| Compound | Symmetry | Theory | Remark | Net magnetic moment [μB/atom] |
|---|---|---|---|---|
| calcium copper oxide (Ca3Cu8O11) | P2/m | r²SCAN+U+rVV10 | - | 0.00 |
| I-copper tungsten sulfide | - | r²SCAN+D4 | - | 0.00 |
| LiAlSe2O8 | C2 | r2SCAN meta-GGA | - | 0.00 |
| La-V-Al compound La5V12Al14 | P-4m2 | r2SCAN meta-GGA | - | 0.00 |
| Sr-Rh-Ag compound Sr9Rh2Ag4 | P-1 | r2SCAN meta-GGA | - | 0.00 |
| NbBiSb2Te6 | P3 | r²SCAN+rVV10 | the magnetic order is undecided | 0.02 |
| tungsten nickel carbide (W2NiC2) | Fmm2 | r2SCAN meta-GGA | the magnetic order is undecided | 0.06 |
| Mo2AlMnNiLi3O8 | C222 | r²SCAN+U | - | 0.00 |
| Zr-Mo-Ga compound ZrMoGa3 | C2/m | DFT (PBEsol) | - | 0.00 |
| FeCoNiCuSr2N4 | I4/mmm | r2SCAN meta-GGA | - | 0.00 |
| lanthanum yttrium gallium oxide (LaYGa2O6) | C2 | r2SCAN meta-GGA | - | 0.00 |
| hafnium tin oxide (HfSn2O6) | Pnnm | r²SCAN+rVV10 | - | 0.00 |